compound; case; method; remark; infrared intensity (per cell, field normal to the surface) [km/mol]
α-cristobalite SiO2(101) with a single-silanol density of 4.9 nm⁻²; band of the bend of OH bonded to Hf and Si (one mode per cell) at the reacting site before the step O-HfCl3* + MeNH2 → O-HfCl2(NHMe)* + HCl (earlier: HfCl4 binds at O-H and loses Cl as HCl), cell area 1.6 nm²; PBEsol; not checked against measurements; 110